Relaxed structures from a DFT study of In on P's site near the interface of pseudomorphic In0.5Ga0.5As on InP(001)

They can include metastable forms and reference structures, such as a clean host or a free molecule. Learned potentials proposed many of the starting structures, and made any amorphous part.

A periodic cell (As56Ga24In73P39, charge +3, net moment 1 μB), relaxed in r2SCAN:
192
Lattice="11.8138 0 0 0 11.8138 0 0 0 35.5036" pbc="T T T"
As 4.379 1.565 0.78
As 10.285 1.566 0.782
As 1.538 4.329 0.78
As 7.445 4.328 0.785
As 4.378 7.473 0.781
As 10.286 7.472 0.78
As 1.539 10.233 0.787
As 7.445 10.236 0.78
In 0.005 5.901 2.215
In 5.911 5.902 2.216
In 0.004 11.808 2.217
In 5.911 11.808 2.215
Ga 2.958 2.948 2.255
Ga 8.865 2.948 2.259
Ga 2.959 8.853 2.26
Ga 8.865 8.855 2.255
As 1.606 1.453 3.691
As 7.512 1.452 3.692
As 4.306 4.447 3.691
As 10.214 4.448 3.692
As 1.605 7.359 3.692
As 7.512 7.36 3.691
As 4.307 10.355 3.692
As 10.213 10.354 3.692
In 0.002 2.95 5.139
In 5.909 2.951 5.139
In 0.002 8.857 5.139
In 5.909 8.857 5.139
Ga 2.955 5.904 5.175
Ga 8.862 5.905 5.175
Ga 2.955 11.812 5.175
Ga 8.862 11.811 5.175
As 4.318 1.482 6.614
As 10.225 1.481 6.614
As 1.588 4.426 6.614
As 7.495 4.426 6.613
As 4.318 7.388 6.614
As 10.225 7.388 6.614
As 1.588 10.333 6.613
As 7.495 10.332 6.614
In 0 0 8.087
In 5.906 0.001 8.087
Ga 2.953 2.955 8.078
Ga 8.86 2.954 8.079
In -0.001 5.907 8.087
In 5.906 5.907 8.087
Ga 2.953 8.862 8.079
Ga 8.859 8.861 8.078
As 1.593 1.485 9.537
As 7.5 1.483 9.539
As 4.307 4.431 9.539
As 10.214 4.43 9.539
As 1.593 7.391 9.539
As 7.5 7.391 9.538
As 4.307 10.338 9.539
As 10.213 10.337 9.538
Ga 2.951 0.008 10.999
Ga 8.857 0.004 11.001
In 5.903 2.957 11.01
In 11.811 2.958 11.011
Ga 2.95 5.912 11.001
Ga 8.857 5.912 11
In 5.903 8.864 11.011
In 11.807 8.863 11.009
As 4.313 1.472 12.465
As 10.22 1.471 12.464
As 1.582 4.45 12.464
As 7.489 4.449 12.462
As 4.312 7.379 12.464
As 10.218 7.377 12.465
As 1.581 10.359 12.458
As 7.489 10.355 12.464
Ga 2.949 2.965 13.9
Ga 8.854 2.962 13.896
Ga 2.944 8.872 13.892
Ga 8.852 8.866 13.9
In 5.902 0.008 13.955
In 11.809 0.008 13.955
In 5.902 5.914 13.954
In 11.807 5.913 13.956
As 1.596 1.518 15.386
As 7.502 1.519 15.385
As 4.299 4.412 15.39
As 10.201 4.409 15.386
As 1.591 7.43 15.381
As 7.501 7.42 15.389
As 4.291 10.32 15.381
As 10.205 10.314 15.385
Ga 2.949 0.015 16.809
Ga 8.858 0.014 16.802
Ga 2.948 5.932 16.8
Ga 8.848 5.91 16.814
In 5.905 2.967 16.881
In 11.8 2.959 16.875
In 5.883 8.863 16.867
In 11.801 8.866 16.881
As 4.359 1.393 18.303
As 10.262 1.387 18.302
As 7.44 4.539 18.313
As 1.528 4.557 18.277
As 4.355 7.293 18.309
As 10.258 7.29 18.304
As 1.534 10.447 18.293
As 7.427 10.449 18.272
In 2.964 3.013 19.818
In 2.938 8.879 19.843
In 8.8 8.851 19.818
In 5.922 0.025 19.885
In 11.811 0.005 19.887
In 8.855 2.96 19.856
In 5.895 5.917 19.91
In 11.791 5.897 19.895
P 1.449 1.566 21.309
P 4.454 10.314 21.346
P 10.278 10.338 21.308
P 7.371 1.513 21.372
P 4.427 4.427 21.378
P 10.331 4.411 21.374
P 1.47 7.403 21.357
P 7.357 7.414 21.377
In 3.104 0.214 22.659
In 11.589 8.719 22.721
In 2.939 5.91 22.843
In 8.823 5.887 22.82
In 8.824 11.802 22.823
In 0.014 2.987 22.867
In 5.921 2.986 22.862
In 5.906 8.873 22.884
P 10.33 1.469 24.303
P 1.484 4.444 24.343
P 7.385 4.438 24.345
P 4.418 7.383 24.347
In 1.557 10.278 24.274
P 7.386 10.344 24.343
P 4.466 1.509 24.352
P 10.28 7.324 24.358
In 2.966 2.977 25.812
In 8.847 2.965 25.847
In 0.001 5.891 25.826
In 8.829 8.843 25.816
In 5.921 11.812 25.824
In 5.914 5.895 25.853
In 11.584 0.211 26.089
In 3.106 8.71 26.099
P 1.526 1.488 27.332
P 7.392 1.464 27.306
P 4.438 4.418 27.314
P 10.35 4.417 27.307
P 7.389 7.37 27.317
P 10.312 10.278 27.342
P 1.455 7.312 27.378
P 4.505 10.357 27.381
In 8.835 0.001 28.838
In 5.92 2.943 28.803
In 11.81 2.969 28.831
In 8.869 5.89 28.805
In 0.017 8.839 28.849
In 2.971 11.794 28.849
In 2.978 5.852 28.853
In 5.959 8.831 28.854
P 4.441 1.484 30.28
P 10.341 1.472 30.269
P 1.492 4.395 30.306
P 7.398 4.41 30.267
P 4.435 7.377 30.281
P 10.33 7.372 30.281
P 1.491 10.318 30.289
P 7.411 10.315 30.311
In 5.921 5.89 31.744
In 0.005 11.806 31.749
In 2.971 2.929 31.807
In 8.865 2.946 31.781
In 0.002 5.897 31.752
In 2.966 8.845 31.792
In 8.882 8.841 31.808
In 5.911 11.81 31.754
P 1.476 1.437 33.237
P 7.389 1.446 33.229
P 4.448 4.446 33.233
P 10.347 4.441 33.23
P 1.479 7.348 33.23
P 7.384 7.345 33.233
P 4.443 10.35 33.231
P 10.357 10.354 33.238
In 0.006 2.945 34.687
In 5.917 2.945 34.687
In 2.962 5.897 34.742
In 8.867 5.895 34.743
In 0.012 8.85 34.689
In 5.915 8.85 34.686
In 2.96 11.8 34.746
In 8.867 11.806 34.742

A periodic cell (As56Ga24In73P39, charge +4), relaxed in r2SCAN:
192
Lattice="11.8138 0 0 0 11.8138 0 0 0 35.5036" pbc="T T T"
As 4.366 1.569 0.77
As 10.27 1.567 0.769
As 1.526 4.328 0.772
As 7.431 4.328 0.772
As 4.363 7.474 0.769
As 10.269 7.473 0.771
As 1.521 10.231 0.773
As 7.432 10.236 0.772
In 5.901 -0.001 2.203
Ga 2.948 2.951 2.249
Ga 8.854 2.95 2.249
In 5.9 5.906 2.203
In 11.808 5.904 2.203
Ga 2.946 8.855 2.249
Ga 8.854 8.858 2.249
In 11.806 11.812 2.203
As 1.598 1.452 3.681
As 7.505 1.452 3.682
As 4.299 4.452 3.681
As 10.206 4.451 3.681
As 1.597 7.358 3.683
As 7.504 7.359 3.682
As 4.298 10.358 3.68
As 10.205 10.358 3.682
In 5.905 2.956 5.13
In 11.811 2.955 5.13
In 5.904 8.863 5.13
In 11.811 8.863 5.13
Ga 2.951 0.001 5.172
Ga 8.858 0.002 5.173
Ga 2.951 5.908 5.173
Ga 8.858 5.908 5.172
As 4.318 1.486 6.605
As 10.225 1.486 6.606
As 1.587 4.425 6.606
As 7.494 4.424 6.607
As 4.318 7.393 6.606
As 10.225 7.393 6.606
As 1.587 10.331 6.606
As 7.494 10.331 6.606
In 0.002 0.005 8.084
In 5.909 0.007 8.082
Ga 2.955 2.959 8.08
Ga 8.862 2.958 8.082
In 0.002 5.913 8.083
In 5.908 5.912 8.084
Ga 2.955 8.866 8.082
Ga 8.862 8.865 8.081
As 1.601 1.484 9.533
As 7.507 1.482 9.535
As 4.315 4.434 9.534
As 10.222 4.434 9.534
As 1.599 7.389 9.535
As 7.507 7.389 9.534
As 4.316 10.342 9.533
As 10.222 10.34 9.534
Ga 2.962 0.011 11.007
Ga 8.867 0.007 11.009
In 0.007 2.962 11.012
In 5.913 2.962 11.014
Ga 2.959 5.915 11.01
Ga 8.866 5.915 11.008
In 0.005 8.868 11.014
In 5.913 8.87 11.011
As 4.328 1.476 12.466
As 10.235 1.474 12.462
As 1.595 4.448 12.464
As 7.503 4.447 12.462
As 4.327 7.382 12.461
As 10.233 7.378 12.464
As 1.599 10.359 12.457
As 7.503 10.354 12.463
Ga 2.963 2.967 13.914
Ga 8.872 2.964 13.91
Ga 2.964 8.876 13.906
Ga 8.869 8.869 13.913
In 0.014 0.012 13.96
In 5.92 0.011 13.965
In 0.008 5.915 13.966
In 5.917 5.918 13.96
As 1.614 1.517 15.392
As 7.527 1.514 15.391
As 4.316 4.419 15.391
As 10.223 4.407 15.395
As 1.61 7.431 15.381
As 7.517 7.42 15.393
As 4.318 10.32 15.389
As 10.232 10.315 15.382
Ga 2.97 0.014 16.825
Ga 8.89 0.009 16.817
Ga 2.964 5.938 16.815
Ga 8.868 5.914 16.827
In 0.01 2.959 16.896
In 5.923 2.969 16.883
In 0.011 8.869 16.893
In 5.914 8.869 16.893
As 4.385 1.394 18.299
As 10.303 1.369 18.318
As 7.459 4.538 18.31
As 1.551 4.56 18.288
As 4.36 7.312 18.318
As 10.284 7.294 18.309
As 1.554 10.447 18.302
As 7.479 10.443 18.289
In 2.978 2.997 19.829
In 8.883 2.954 19.849
In 0.041 0 19.935
In 5.95 0.022 19.882
In 0.004 5.911 19.912
In 5.91 5.928 19.899
In 2.956 8.899 19.884
In 8.866 8.863 19.861
P 1.514 1.543 21.343
P 4.482 10.353 21.346
P 7.403 1.511 21.359
P 4.45 4.43 21.358
P 10.355 4.404 21.365
P 1.463 7.43 21.392
P 7.377 7.416 21.365
P 10.368 10.306 21.39
In 3.16 0.205 22.793
In 5.96 3.005 22.834
In 2.935 5.889 22.814
In 8.813 5.857 22.792
In 8.845 11.793 22.814
In 0.039 2.97 22.851
In 11.595 8.642 22.908
In 5.926 8.896 22.853
In 1.518 10.38 24.212
P 10.326 1.48 24.293
P 1.486 4.439 24.337
P 7.393 4.439 24.339
P 4.437 7.367 24.294
P 7.394 10.346 24.337
P 4.545 1.587 24.357
P 10.197 7.24 24.401
In 5.93 0.013 25.802
In 2.969 2.974 25.802
In 8.835 2.957 25.843
In 11.788 5.845 25.824
In 5.912 5.879 25.843
In 8.8 8.832 25.825
In 11.529 0.196 26.086
In 3.156 8.573 26.088
P 1.503 1.473 27.297
P 7.381 1.463 27.312
P 4.419 4.428 27.312
P 10.326 4.399 27.321
P 7.352 7.37 27.321
P 4.431 10.364 27.298
P 1.413 7.318 27.352
P 10.272 10.273 27.354
In 8.809 0 28.845
In 5.9 2.946 28.793
In 11.793 2.946 28.819
In 2.954 5.856 28.844
In 8.844 5.89 28.8
In 5.901 8.839 28.821
In 11.806 8.852 28.847
In 2.934 11.794 28.828
P 4.415 1.478 30.257
P 10.324 1.465 30.271
P 1.466 4.392 30.288
P 7.377 4.409 30.263
P 4.403 7.385 30.271
P 10.31 7.372 30.269
P 1.473 10.319 30.285
P 7.359 10.313 30.289
In 5.881 -0.001 31.743
In 5.899 5.895 31.728
In 11.793 5.895 31.739
In 11.801 11.804 31.746
In 2.951 2.929 31.786
In 8.847 2.946 31.772
In 2.944 8.847 31.791
In 8.848 8.84 31.783
P 1.46 1.439 33.228
P 7.367 1.445 33.217
P 4.427 4.446 33.216
P 10.329 4.441 33.221
P 1.457 7.345 33.221
P 7.362 7.346 33.222
P 10.328 10.35 33.221
P 4.422 10.353 33.228
In 5.9 2.949 34.67
In 11.805 2.947 34.675
In 2.945 5.897 34.728
In 8.849 5.898 34.73
In 5.899 8.854 34.675
In 11.801 8.85 34.672
In 2.942 11.805 34.738
In 8.848 11.807 34.728

A periodic cell (As56Ga24In73P39, charge +2), relaxed in HSE06:
192
Lattice="11.8138 0 0 0 11.8138 0 0 0 35.5036" pbc="T T T"
As 4.372 1.561 0.764
As 10.276 1.558 0.763
As 1.524 4.336 0.765
As 7.43 4.336 0.766
As 4.369 7.465 0.763
As 10.275 7.464 0.764
As 1.52 10.24 0.768
As 7.431 10.243 0.765
Ga 8.857 2.949 2.243
Ga 2.95 2.95 2.243
In 5.902 5.904 2.213
In 11.81 5.904 2.213
Ga 2.949 8.855 2.244
Ga 8.856 8.857 2.243
In 5.903 11.811 2.213
In 11.808 11.811 2.214
As 1.595 1.458 3.683
As 7.502 1.458 3.684
As 4.305 4.443 3.683
As 10.212 4.442 3.683
As 1.594 7.365 3.684
As 7.501 7.365 3.684
As 4.305 10.35 3.682
As 10.212 10.35 3.684
In -0.001 2.953 5.138
In 5.907 2.954 5.137
In -0.001 8.861 5.138
In 5.906 8.861 5.138
Ga 2.952 -0.001 5.162
Ga 8.86 -0.001 5.163
Ga 2.953 5.906 5.163
Ga 8.859 5.906 5.162
As 4.322 1.478 6.61
As 10.229 1.477 6.612
As 1.584 4.43 6.612
As 7.491 4.43 6.612
As 4.322 7.385 6.612
As 10.229 7.385 6.611
As 1.584 10.337 6.612
As 7.491 10.337 6.612
In 0.003 0.003 8.085
In 5.91 0.004 8.083
Ga 2.956 2.957 8.066
Ga 8.863 2.956 8.068
In 0.002 5.911 8.084
In 5.909 5.91 8.084
Ga 2.956 8.864 8.068
Ga 8.863 8.863 8.067
As 1.596 1.489 9.54
As 7.502 1.487 9.541
As 4.318 4.427 9.541
As 10.225 4.427 9.54
As 1.595 7.395 9.541
As 7.502 7.394 9.54
As 4.319 10.335 9.539
As 10.225 10.333 9.541
Ga 2.962 0.009 10.989
Ga 8.866 0.005 10.992
In 0.007 2.961 11.007
In 5.912 2.96 11.008
Ga 2.958 5.913 10.992
Ga 8.866 5.913 10.991
In 0.004 8.866 11.01
In 5.913 8.868 11.007
As 4.33 1.471 12.473
As 10.236 1.47 12.468
As 1.59 4.452 12.471
As 7.498 4.451 12.469
As 4.328 7.378 12.468
As 10.233 7.374 12.472
As 1.594 10.361 12.465
As 7.498 10.357 12.471
Ga 2.962 2.966 13.899
Ga 8.87 2.962 13.896
Ga 2.962 8.874 13.892
Ga 8.867 8.867 13.899
In 0.013 0.011 13.95
In 5.918 0.01 13.957
In 0.006 5.914 13.957
In 5.916 5.917 13.952
As 1.608 1.517 15.4
As 7.521 1.516 15.4
As 4.318 4.418 15.4
As 10.223 4.406 15.403
As 1.603 7.431 15.391
As 7.51 7.421 15.403
As 4.318 10.319 15.398
As 10.233 10.314 15.391
Ga 2.968 0.015 16.817
Ga 8.888 0.008 16.809
Ga 2.962 5.936 16.809
Ga 8.865 5.912 16.821
In 0.007 2.958 16.888
In 5.922 2.969 16.878
In 0.007 8.868 16.886
In 5.91 8.869 16.886
As 4.384 1.399 18.313
As 10.3 1.374 18.332
As 7.455 4.534 18.327
As 1.546 4.555 18.3
As 4.359 7.316 18.333
As 10.281 7.297 18.322
As 1.549 10.443 18.315
As 7.473 10.44 18.301
In 2.975 2.998 19.826
In 8.88 2.954 19.85
In 0.038 0 19.927
In 5.95 0.023 19.875
In 0.002 5.909 19.904
In 5.907 5.928 19.897
In 2.953 8.899 19.881
In 8.86 8.863 19.856
P 1.51 1.544 21.35
P 7.401 1.509 21.37
P 4.445 4.431 21.369
P 10.352 4.406 21.375
P 1.459 7.425 21.398
P 7.375 7.415 21.375
P 10.362 10.306 21.396
P 4.479 10.357 21.354
In 3.184 0.235 22.78
In 0.039 2.974 22.847
In 5.959 3.006 22.832
In 2.929 5.89 22.812
In 8.808 5.855 22.793
In 5.927 8.9 22.847
In 8.843 11.79 22.813
In 11.57 8.618 22.894
In 1.509 10.378 24.13
P 10.326 1.48 24.295
P 1.483 4.44 24.343
P 7.389 4.438 24.344
P 4.437 7.369 24.294
P 7.391 10.346 24.343
P 4.549 1.595 24.372
P 10.188 7.234 24.412
In 5.934 0.014 25.806
In 2.967 2.981 25.805
In 8.834 2.961 25.84
In 11.787 5.846 25.827
In 5.914 5.88 25.841
In 8.798 8.835 25.826
In 11.501 0.239 26.123
In 3.197 8.543 26.123
P 1.507 1.48 27.306
P 7.384 1.465 27.315
P 4.419 4.432 27.315
P 10.327 4.4 27.323
P 7.352 7.372 27.323
P 4.434 10.369 27.306
P 1.413 7.322 27.353
P 10.275 10.274 27.354
In 8.81 0 28.85
In 5.901 2.948 28.796
In 11.796 2.954 28.829
In 2.953 5.857 28.849
In 8.845 5.891 28.802
In 5.907 8.843 28.829
In 2.933 11.794 28.837
In 11.809 8.856 28.853
P 4.418 1.478 30.255
P 10.325 1.465 30.27
P 1.468 4.398 30.291
P 7.377 4.412 30.261
P 4.405 7.385 30.27
P 10.313 7.373 30.266
P 1.473 10.321 30.288
P 7.362 10.317 30.291
In 5.901 5.895 31.736
In 11.795 5.899 31.748
In 5.883 0.001 31.751
In 2.953 2.93 31.79
In 8.848 2.948 31.774
In 2.947 8.847 31.795
In 8.851 8.842 31.787
In 11.8 11.807 31.756
P 1.463 1.444 33.223
P 7.37 1.449 33.212
P 4.429 4.444 33.212
P 10.329 4.439 33.216
P 7.365 7.35 33.216
P 1.459 7.35 33.218
P 10.33 10.347 33.217
P 4.423 10.351 33.223
In 5.902 2.949 34.678
In 11.806 2.948 34.681
In 2.947 5.897 34.728
In 8.851 5.898 34.73
In 5.901 8.854 34.681
In 11.804 8.852 34.681
In 2.945 11.805 34.739
In 8.85 11.808 34.728

A periodic cell (As56Ga24In73P39, charge +1, net moment 3 μB), relaxed in HSE06:
192
Lattice="11.8138 0 0 0 11.8138 0 0 0 35.5036" pbc="T T T"
As 4.375 1.565 0.763
As 10.282 1.566 0.763
As 1.53 4.342 0.762
As 7.437 4.342 0.767
As 4.376 7.472 0.764
As 10.283 7.473 0.763
As 1.53 10.249 0.772
As 7.437 10.249 0.762
In 5.906 0 2.205
In 11.811 0.002 2.209
Ga 2.953 2.954 2.237
Ga 8.86 2.953 2.24
In 0 5.907 2.205
In 5.906 5.908 2.208
Ga 2.954 8.859 2.241
Ga 8.86 8.861 2.237
As 1.597 1.462 3.683
As 7.504 1.46 3.683
As 4.308 4.446 3.683
As 10.216 4.447 3.683
As 1.597 7.367 3.683
As 7.504 7.368 3.683
As 4.31 10.354 3.683
As 10.214 10.353 3.683
In -0.001 2.954 5.134
In 5.906 2.953 5.133
In -0.001 8.86 5.134
In 5.907 8.86 5.134
Ga 2.953 0 5.16
Ga 8.859 0 5.16
Ga 2.953 5.906 5.16
Ga 8.86 5.907 5.16
As 4.322 1.478 6.611
As 10.229 1.478 6.611
As 1.584 4.429 6.611
As 7.491 4.429 6.611
As 4.322 7.385 6.611
As 10.229 7.385 6.611
As 1.584 10.336 6.611
As 7.491 10.336 6.611
In -0.001 0 8.083
In 5.907 0 8.082
Ga 2.953 2.954 8.067
Ga 8.86 2.953 8.067
In -0.001 5.907 8.082
In 5.906 5.907 8.083
Ga 2.953 8.86 8.067
Ga 8.86 8.86 8.067
As 1.591 1.484 9.54
As 7.499 1.483 9.54
As 4.314 4.424 9.54
As 10.222 4.423 9.54
As 1.591 7.39 9.54
As 7.498 7.391 9.54
As 4.315 10.33 9.54
As 10.22 10.33 9.54
Ga 2.955 0.002 10.991
Ga 8.86 0 10.994
In 0 2.954 11.01
In 5.906 2.953 11.008
Ga 2.953 5.907 10.994
Ga 8.86 5.907 10.992
In 5.907 8.861 11.01
In 11.811 8.858 11.008
As 4.322 1.463 12.471
As 10.229 1.463 12.47
As 1.584 4.445 12.471
As 7.491 4.444 12.467
As 4.322 7.37 12.47
As 10.228 7.368 12.471
As 1.584 10.351 12.463
As 7.491 10.351 12.471
Ga 2.954 2.955 13.902
Ga 8.859 2.955 13.899
Ga 2.951 8.864 13.896
Ga 8.859 8.859 13.902
In 5.908 0.001 13.96
In 5.908 5.906 13.956
In 11.812 5.906 13.961
In 0.003 11.812 13.954
As 1.599 1.503 15.396
As 7.505 1.51 15.399
As 4.312 4.401 15.399
As 10.212 4.4 15.4
As 1.596 7.419 15.395
As 7.504 7.41 15.4
As 4.305 10.309 15.396
As 10.221 10.306 15.395
Ga 2.956 0.003 16.825
Ga 8.87 0.004 16.814
Ga 2.958 5.917 16.814
Ga 8.856 5.903 16.829
In 11.807 2.942 16.883
In 5.91 2.958 16.894
In 5.895 8.854 16.882
In 11.81 8.857 16.893
As 4.369 1.384 18.323
As 10.271 1.381 18.326
As 1.536 4.528 18.289
As 7.446 4.525 18.333
As 4.367 7.285 18.326
As 10.271 7.286 18.324
As 1.539 10.432 18.318
As 7.446 10.431 18.29
In 2.963 2.989 19.844
In 8.826 8.851 19.849
In 5.941 0.011 19.893
In 8.861 2.952 19.882
In 5.905 5.908 19.928
In 11.804 5.874 19.897
In 2.95 8.865 19.863
In 0.004 11.81 19.911
P 1.455 1.545 21.343
P 1.485 7.364 21.349
P 4.481 10.301 21.345
P 10.3 10.331 21.347
P 7.378 1.499 21.388
P 4.436 4.41 21.387
P 10.341 4.407 21.389
P 7.375 7.404 21.388
In 3.121 0.169 22.667
In 11.647 8.695 22.722
In 8.838 5.886 22.84
In 0.002 2.968 22.892
In 5.924 2.972 22.879
In 2.951 5.891 22.854
In 5.921 8.863 22.892
In 8.844 11.812 22.854
P 10.293 1.508 24.338
P 4.464 7.337 24.337
P 4.455 1.5 24.361
P 1.482 4.438 24.353
P 7.388 4.436 24.35
P 10.293 7.339 24.366
In 1.49 10.349 24.355
P 7.389 10.344 24.353
In 2.95 2.964 25.833
In 0.002 5.895 25.835
In 8.848 8.863 25.834
In 5.916 11.811 25.833
In 8.837 2.976 25.854
In 5.929 5.884 25.855
In 11.649 0.162 26.002
In 3.117 8.694 26.003
P 7.376 1.476 27.315
P 4.43 4.425 27.315
P 10.338 4.434 27.316
P 7.385 7.384 27.316
P 1.487 1.519 27.355
P 1.462 7.34 27.355
P 4.473 10.349 27.355
P 10.295 10.324 27.355
In 8.826 0.008 28.833
In 5.904 2.951 28.801
In 11.805 2.986 28.833
In 2.961 5.873 28.834
In 8.862 5.91 28.802
In 0.003 8.864 28.815
In 5.939 8.852 28.833
In 2.949 11.81 28.815
P 4.424 1.484 30.269
P 10.327 1.487 30.269
P 1.481 4.423 30.305
P 7.388 4.423 30.261
P 4.427 7.388 30.269
P 10.331 7.392 30.27
P 1.481 10.33 30.273
P 7.388 10.33 30.305
In 5.895 0.005 31.745
In 11.81 0.003 31.732
In 5.91 5.903 31.731
In 11.808 5.918 31.746
In 2.957 2.943 31.784
In 8.855 2.958 31.769
In 2.956 8.857 31.77
In 8.87 8.856 31.784
P 1.468 1.45 33.221
P 7.377 1.459 33.217
P 4.438 4.452 33.217
P 10.338 4.452 33.217
P 1.473 7.368 33.221
P 7.378 7.359 33.217
P 4.43 10.356 33.221
P 10.347 10.361 33.221
In 8.859 0.002 34.72
In 5.908 2.955 34.675
In 11.811 2.955 34.671
In 2.954 5.907 34.72
In 8.858 5.906 34.724
In 0.003 8.864 34.677
In 5.907 8.859 34.671
In 2.949 11.811 34.726

A periodic cell (As56Ga24In73P39, charge +1, net moment 1 μB), relaxed in HSE06:
192
Lattice="11.8138 0 0 0 11.8138 0 0 0 35.5036" pbc="T T T"
As 4.379 1.554 0.764
As 10.284 1.554 0.765
As 1.532 4.331 0.764
As 7.439 4.33 0.769
As 4.376 7.46 0.764
As 10.284 7.459 0.764
As 1.531 10.234 0.772
As 7.439 10.238 0.764
Ga 2.956 2.945 2.24
Ga 8.863 2.944 2.243
In 0.003 5.898 2.209
In 5.908 5.899 2.21
Ga 2.957 8.849 2.244
Ga 8.863 8.852 2.24
In 0.001 11.805 2.211
In 5.91 11.805 2.21
As 1.599 1.455 3.683
As 7.506 1.454 3.685
As 4.309 4.44 3.684
As 10.217 4.44 3.684
As 1.598 7.36 3.685
As 7.505 7.362 3.683
As 4.31 10.347 3.684
As 10.216 10.346 3.684
In 0.003 2.949 5.137
In 5.909 2.95 5.137
In 0.002 8.857 5.137
In 5.909 8.857 5.138
Ga 2.955 5.903 5.163
Ga 8.862 5.903 5.162
Ga 2.955 11.81 5.162
Ga 8.862 11.81 5.163
As 4.323 1.477 6.612
As 10.23 1.476 6.612
As 1.584 4.429 6.612
As 7.491 4.429 6.612
As 4.322 7.384 6.613
As 10.229 7.384 6.612
As 1.584 10.336 6.612
As 7.491 10.336 6.612
In 0.002 0.002 8.087
In 5.909 0.002 8.085
Ga 2.955 2.957 8.068
Ga 8.862 2.955 8.069
In 0.002 5.909 8.085
In 5.908 5.909 8.086
Ga 2.954 8.863 8.07
Ga 8.861 8.862 8.069
As 1.592 1.491 9.539
As 7.498 1.488 9.542
As 4.313 4.428 9.542
As 10.222 4.428 9.541
As 1.591 7.396 9.541
As 7.498 7.396 9.541
As 4.316 10.336 9.54
As 10.22 10.335 9.541
Ga 2.956 0.011 10.992
Ga 8.861 0.007 10.997
In 0.002 2.962 11.013
In 5.907 2.961 11.012
Ga 2.953 5.915 10.997
Ga 8.861 5.915 10.994
In 5.908 8.869 11.012
In 11.812 8.866 11.012
As 4.322 1.474 12.473
As 10.229 1.472 12.47
As 1.583 4.456 12.473
As 7.49 4.456 12.467
As 4.32 7.382 12.47
As 10.226 7.377 12.472
As 1.583 10.367 12.461
As 7.49 10.361 12.473
Ga 2.955 2.969 13.906
Ga 8.861 2.967 13.898
Ga 2.949 8.881 13.894
Ga 8.859 8.87 13.906
In 0.005 0.013 13.958
In 5.908 0.013 13.964
In 5.908 5.92 13.958
In 11.812 5.919 13.965
As 1.598 1.522 15.401
As 7.508 1.525 15.397
As 4.309 4.422 15.401
As 10.211 4.411 15.401
As 1.591 7.443 15.39
As 7.499 7.426 15.403
As 4.301 10.325 15.396
As 10.223 10.318 15.394
Ga 2.954 0.021 16.831
Ga 8.872 0.017 16.812
Ga 2.952 5.947 16.811
Ga 8.856 5.918 16.828
In 5.911 2.974 16.888
In 11.81 2.964 16.893
In 5.891 8.873 16.887
In 11.81 8.876 16.901
As 4.372 1.408 18.318
As 10.283 1.383 18.326
As 7.444 4.542 18.33
As 1.53 4.572 18.288
As 4.35 7.319 18.334
As 10.266 7.302 18.325
As 1.539 10.45 18.327
As 7.443 10.453 18.287
In 2.964 3.027 19.823
In 8.821 8.87 19.844
In 0.015 0.012 19.936
In 5.93 0.024 19.892
In 8.869 2.961 19.861
In 5.897 5.933 19.913
In 11.81 5.92 19.915
In 2.947 8.9 19.897
P 1.489 1.584 21.317
P 7.385 1.519 21.374
P 4.433 4.443 21.38
P 10.338 4.42 21.378
P 1.449 7.429 21.397
P 7.358 7.424 21.384
P 10.306 10.316 21.353
P 4.461 10.367 21.364
In 3.074 0.216 22.775
In 0.033 2.988 22.849
In 2.937 5.923 22.837
In 8.808 5.877 22.812
In 8.827 11.792 22.815
In 5.939 3.005 22.852
In 11.588 8.718 22.865
In 5.891 8.892 22.87
In 1.601 10.277 24.207
P 10.328 1.476 24.292
P 1.484 4.449 24.347
P 4.422 7.383 24.347
P 7.381 10.345 24.346
P 4.518 1.563 24.351
P 7.388 4.441 24.35
P 10.225 7.27 24.384
In 5.908 0.005 25.814
In 2.977 2.977 25.796
In 8.841 2.958 25.834
In 5.906 5.895 25.842
In 11.8 5.876 25.831
In 8.81 8.83 25.813
In 11.526 0.233 26.107
In 3.054 8.69 26.069
P 1.524 1.474 27.309
P 7.392 1.454 27.308
P 4.434 4.418 27.319
P 10.343 4.397 27.314
P 7.374 7.364 27.325
P 10.297 10.266 27.345
P 1.445 7.285 27.392
P 4.481 10.339 27.352
In 0.002 2.949 28.819
In 5.917 2.936 28.789
In 8.863 5.881 28.795
In 0.015 8.829 28.839
In 5.934 8.834 28.836
In 2.967 11.778 28.824
In 8.826 11.799 28.835
In 2.968 5.841 28.853
P 4.433 1.471 30.263
P 10.338 1.459 30.263
P 1.485 4.379 30.304
P 7.391 4.403 30.261
P 4.427 7.37 30.277
P 10.324 7.364 30.273
P 1.485 10.313 30.279
P 7.394 10.306 30.304
In 5.915 5.885 31.734
In 11.81 5.887 31.741
In 0.001 11.797 31.741
In 5.902 11.803 31.743
In 2.966 2.915 31.793
In 8.863 2.938 31.764
In 2.96 8.839 31.779
In 8.873 8.833 31.791
P 1.473 1.429 33.227
P 7.383 1.442 33.214
P 4.442 4.434 33.218
P 10.341 4.431 33.217
P 1.472 7.344 33.217
P 7.379 7.341 33.222
P 4.435 10.343 33.22
P 10.349 10.342 33.223
In 0.003 2.938 34.675
In 5.914 2.94 34.676
In 2.958 5.891 34.722
In 8.863 5.889 34.727
In 0.007 8.844 34.679
In 5.91 8.845 34.675
In 2.956 11.793 34.733
In 8.863 11.801 34.723
